First-principles data

- CsAgO2 [Pmmm]: PBEsol+D3(BJ) calculated band gap 0.6 eV